Calculated properties

Formula & Case & Method & Remark & net per-cycle Ni growth at 400 °C [atoms/nm²] & net per-cycle Si growth at 400 °C [atoms/nm²] \\
\hline
thermal Ni₂Si ALD with the precursor Ni(PF₃)₄ followed by the co-reactant SiH₃CH₃ on nickel-terminated δ-phase Ni₂Si(100) (lattice constants b < a < c) & doses: 10 Pa for 2 s then 100 Pa for 10 s, with 5 s purges & a mean-field microkinetic model on optB88-vdW//rev-vdW-DF2 (worse than guessing on published processes) & this model missed its lab check; growth from the precursor alone may be false; saturation is unsure, as dense layers rebuild the surface; no growth of Ni2Si, with solid C favoured; that may be false, as this functional puts deposition too far uphill & 0.0083 & 0.017 \\